[r2SCAN] B2 PdCu (Pm-3m), Zr substituting for Pd, 1 in 16: substitution energy = -1.6 eV
[PET-OMat-S (machine-learned potential)] Ga₃Al₃PAs₅ (Pmm2), Si on the Ga site (SiGa) (next to 3 As and 1 P), 1/6 substitution: substitution energy = 1.0 eV
[optB86b-vdW] VCuGa₂ (P4/mmm), Ag on the Cu site (Ag_Cu), 1/8 substitution (remark: doubtful: it includes the strain energy of another functional's geometry): substitution energy = 0.7 eV
[HSE06] Sn₂Ge₂Si₃ (P1), P on the Si site (PSi) (site 5 of 6), 1/12 substitution (remark: doubtful: it includes the strain energy of another functional's geometry): substitution energy = 0.4 eV